Calculated properties

amorphous SiO2 with 1.4 × 10¹⁴ free OH groups/cm², etch step (*O)3Si(OH) + HF(g) + NH3(g) → (*O)2SiF(OH) + *OH + NH3(g) (HF breaking the Si-O back bond, with NH3 as the proton's relay), reaction site: Si, initial bonds to O: 1.62, 1.64, 1.64 and 1.66 Å, bond broken: 1.66 Å, cell area: 1.45 nm² / transition-state theory on rev-vdW-DF2//r2SCAN+rVV10 (remark: r2SCAN+rVV10 missed its lab check on barriers; a higher saddle may lie on the way; one patch of a glass that a learned potential made; one site of one small amorphous model; the barrier may be largely the molecule's release from another site; the saddle may be that of another motion; the surface is metastable, as it has a lower form) / log₁₀[k(25 °C)/s⁻¹] for reaction from the adsorbed complex: -4.0 / log₁₀[k(250 °C)/s⁻¹] for reaction from the adsorbed complex: 3.4 / log₁₀[k(600 °C)/s⁻¹] for reaction from the adsorbed complex: 7.4
Si(100)-2×1 surface with one NH2 and one H per dimer and all NH2 groups aligned on one side of the row, reaction N-H* + SiH3(NiPr2) → N-SiH3* + HNiPr2 (first ligand exchange), 1.18 nm² supercell / transition-state theory on HSE06-D3(BJ)//r2SCAN+rVV10 with a ωB97M-V cluster correction (remark: r2SCAN+rVV10 missed its lab check on barriers) / log10(k_f/s⁻¹) at 100 °C starting from the adsorbed pre-reaction complex: -0.4 / log10(k_f/s⁻¹) at 200 °C starting from the adsorbed pre-reaction complex: 2.2 / log10(k_f/s⁻¹) at 300 °C starting from the adsorbed pre-reaction complex: 3.8 / log10(k_f/s⁻¹) at 400 °C starting from the adsorbed pre-reaction complex: 5.0